DFT results

Calculations on monoclinic Pb5S2I6 [C2/m, no. 12] with rVV10 yield a CBM effective mass of 0.46 m₀.
With GLLB-SC, we obtain for orthorhombic Cd4SiGeSe8 [Amm2, no. 38] a CBM effective mass of 0.20 m₀.
Calculations on monoclinic InGa3AlSb5 [Cm, no. 8] with r²SCAN yield a CBM effective mass of 0.03 m₀.
With vdW-DF-cx, we obtain for PbBi2S4 [R-3m] a CBM effective mass of 0.22 m₀.
Calculations on trigonal MgSnCoF6 [P312, no. 149] with HISS yield a CBM effective mass of 0.95 m₀.
Calculations on triclinic Li4Tl2Al2Se5S3 [P1, no. 1] with r²SCAN yield a CBM effective mass of 0.40 m₀.
With r2SCAN+D3(BJ), we obtain for a sheet of ScBiSb2Se6 [Cm] (1 layer) a CBM effective mass of 0.22 m₀.
Calculations on tetragonal BaCaPb [P4/nmm, no. 129] with r2SCAN+rVV10 yield a CBM effective mass of 0.16 m₀.